Simulation summary

Ru(0001) (clean surface), reaction Ru(PhEt)(Et-chd) → Ru(PhEt)* + Et-chd* (Ru(PhEt)(Et-chd) = (1-ethyl-1,4-cyclohexadiene)(ethylbenzene)ruthenium) at a full inhibitor layer of (dimethylamino)trimethylsilane (bound by SiMe3(NMe2) → SiC5H14N* + ½ H2; 1.9 per nm²), less one molecule per cell,, slab cell with a surface area of 1.57 nm²; rev-vdW-DF2//r²SCAN+rVV10 (remark: not checked against measurements; from a constrained structure, not a true saddle; the inhibitors move aside, over an unknown barrier); apparent activation energy relative to the separated reactants -0.55 eV; activation barrier relative to the adsorbed state 0.63 eV; transition-state energy difference between the inhibited and uninhibited surfaces (inhibited − uninhibited, each at its best site) 1.11 eV
methylated silica glass (SiCOH) with three Si atoms for every two methyl groups (simulation cell Si₂₇C₁₈O₄₅H₅₄), reaction Si-CH3 + H2 → Si-H + CH4 of one molecule with one Si-CH3 bond, at a typical Si–C linkage of 1.83 Å, target Si bonded to 3 O and 1 C, leaving C to 3 H and 1 Si, with Si–C–X angles of 109°, 110° and 113°; r²SCAN+rVV10 (remark: barely checked against measurements; the glass is a bond-switching model; other bonds change too; probably about 0.2 eV too low, to judge by coupled cluster on molecules); reaction barrier measured from the free molecule and the empty glass 2.99 eV; activation energy E_a from the lowest-energy pre-reaction state at the bond 3.08 eV
amorphous SiO2 with 4.1 OH per nm², reaction O-[C3H9Si]* + MoF6 → O-MoF5* + [C3H9Si]F at a full inhibitor layer of (dimethylamino)trimethylsilane (bound by SiMe3(NMe2) + H* → SiC3H9* + C2H7N; 2.8 per nm²), less one molecule per cell,, 1.45 nm² cell; HSE06-D3(BJ)//r²SCAN+rVV10 (remark: not checked against measurements; an unconfirmed saddle; one patch of a glass that a learned potential made; the slab has a lower form); apparent activation energy relative to the separated reactants 1.44 eV; activation barrier relative to the adsorbed state 1.88 eV
a-Si₃N₄ surface bearing 4.3 NH₂ groups and 4.3 NH groups per nm², reaction N-H* + Ru(tmm)(CO)3 → N-Ru(CO)3(tmm·H)* (Ru(tmm)(CO)3 = tricarbonyl(trimethylenemethane)ruthenium) at a full inhibitor layer of hexafluoroacetylacetone (enol) (bound by Hhfac + NH2* → C5HO2F6* + NH3; 1.7 per nm²), slab cell with a surface area of 1.16 nm²; rev-vdW-DF2//r²SCAN+rVV10 (remark: not checked against measurements; from a constrained structure, not a true saddle; its edge-sharing tetrahedra may be unusually reactive; one patch of a glass that a learned potential made; the slab has a lower form); apparent activation energy relative to the separated reactants 2.43 eV; activation barrier relative to the adsorbed state 2.87 eV; transition-state energy difference between the inhibited and uninhibited surfaces (inhibited − uninhibited, each at its best site) 2.04 eV
bare Mo(110), reaction Mo(PhEt)2 → C16H19Mo* + H* (by C-H scission; Mo(PhEt)2 = bis(ethylbenzene)molybdenum) at a full inhibitor layer of 3-hexyne (bound by hexyne → C6H9* + ½ H2; 3.3 per nm²), less one molecule per cell,, 1.54 nm² cell; optB88-vdW//r²SCAN+rVV10 (remark: not checked against measurements; a structure isn't fully relaxed); apparent activation energy relative to the separated reactants -0.09 eV; transition-state energy difference between the inhibited and uninhibited surfaces (inhibited − uninhibited, each at its best site) 2.78 eV; ΔE, separated reactants → adsorbed products -1.20 eV
Hf₂Si₂O₅N₂ (amorphous), reaction Hf-O + H2O → Hf-OH + H-O of one molecule with one Hf-O bond, averaged over 3 representative bonds; rev-vdW-DF2 on r²SCAN+rVV10 geometries (remark: barely checked against measurements; a learned potential made the glass; probably about 0.2 eV too low, to judge by coupled cluster on molecules; the search is unsure in glasses with a metal; many such bonds gave no path; at some sites the attacked bond doesn't fully break; a higher saddle may lie on the way; at some sites a higher saddle may lie on the way); reaction barrier measured from the free molecule and the empty glass 1.18 eV
a-Al₂O₃ slab with 7.2 surface OH per nm², reaction O-H* + MoO2Cl2 → O-MoO2Cl* + HCl at a full inhibitor layer of butanoic acid (bound by nPrCOOH + OH* → C4H7O2* + H2O; 4.5 per nm²), slab cell with a surface area of 1.11 nm²; rev-vdW-DF2//r²SCAN+rVV10 (remark: not checked against measurements; from a constrained structure, not a true saddle; one patch of a glass that a learned potential made; the constraint may raise the top; the slab has a lower form; the true top may be higher); apparent activation energy relative to the separated reactants 2.12 eV; activation barrier relative to the adsorbed state 2.53 eV
clean TiN(100), reaction Mo(C6H6)2 → C12H11Mo* + H* (by C-H scission, on the surface's metal atoms), slab cell with a surface area of 1.16 nm²; RPBE//r²SCAN+rVV10 (remark: r2SCAN+rVV10 missed its lab check on barriers; a structure isn't fully relaxed); apparent activation energy relative to the separated reactants 1.86 eV
wz-CoO(0001) with 5.7 bridging OH nm⁻², as a model of the native oxide on cobalt, reaction OH* + aniline → NHPh* + H2O, slab cell with a surface area of 1.40 nm²; rev-vdW-DF2//r²SCAN+rVV10 (remark: r2SCAN+rVV10 missed its lab check on barriers; this method nearly closes the oxide's gap); apparent activation energy relative to the separated reactants -0.73 eV
a-HfO₂ slab with 6.7 surface OH per nm², reaction MoOF4 → MoOF3* + F*, slab cell with a surface area of 1.19 nm²; optB88-vdW//r²SCAN+rVV10 (remark: r2SCAN+rVV10 missed its lab check on barriers; a higher saddle may lie on the way; one patch of a glass that a learned potential made; other bonds change too); apparent activation energy relative to the separated reactants -1.33 eV
a-Ta₂O₅ slab with 4.7 surface OH per nm², reaction Ru(tmm)(CO)3 → Ru(tmm)(CO)2* + CO (Ru(tmm)(CO)3 = tricarbonyl(trimethylenemethane)ruthenium) at a full inhibitor layer of bis(dimethylamino)dimethylsilane (bound by SiMe2(NMe2)2 + H* → SiC4H12N* + C2H7N; 3.1 per nm²), slab cell with a surface area of 1.27 nm²; optB88-vdW//r²SCAN+rVV10 (remark: not checked against measurements; from a constrained structure, not a true saddle; one patch of a glass that a learned potential made; the slab has a lower form); apparent activation energy relative to the separated reactants 3.80 eV; activation barrier relative to the adsorbed state 4.38 eV; transition-state energy difference between the inhibited and uninhibited surfaces (inhibited − uninhibited, each at its best site) 3.26 eV
W(110) (clean surface), reaction [C2H6N]* + HfCp2Cl2 → Cl* + [C2H6N]Hf(C5H5)2Cl (HfCp2Cl2 = dichlorobis(cyclopentadienyl)hafnium) at a full inhibitor layer of bis(dimethylamino)dimethylsilane (bound by SiMe2(NMe2)2 → SiC4H12N* + C2H6N*; 1.3 per nm²), slab cell with a surface area of 1.48 nm²; rev-vdW-DF2//r²SCAN+rVV10 (remark: not checked against measurements; from a constrained structure, not a true saddle); apparent activation energy relative to the separated reactants 1.47 eV; activation barrier relative to the adsorbed state 1.80 eV
clean C54-TiSi₂(001), reaction MoO2(acac)2 → MoO(acac)2* + O* (with further changes of bonds; MoO2(acac)2 = bis(acetylacetonato)dioxomolybdenum), slab cell with a surface area of 1.57 nm²; r²SCAN+rVV10 (remark: this method missed its lab check on barriers; a higher saddle may lie on the way; other bonds change too; the slab has a lower form); apparent activation energy relative to the separated reactants -5.74 eV; largest E_a from a path minimum 0.04 eV
a-TiO₂ slab with 4.1 surface OH per nm², reaction O-H* + MoO2Cl2 → O-MoO2Cl* + HCl at a full inhibitor layer of butylphosphonic acid (bound by BuPO3H2 + OH* → PC4H10O3* + H2O; 3.4 per nm²), slab cell with a surface area of 1.46 nm²; ωB97M-V//r²SCAN+rVV10 (remark: not checked against measurements; a higher saddle may lie on the way; an unconfirmed saddle; one patch of a glass that a learned potential made); apparent activation energy relative to the separated reactants 2.17 eV; activation barrier relative to the adsorbed state 2.96 eV; transition-state energy difference between the inhibited and uninhibited surfaces (inhibited − uninhibited, each at its best site) 2.95 eV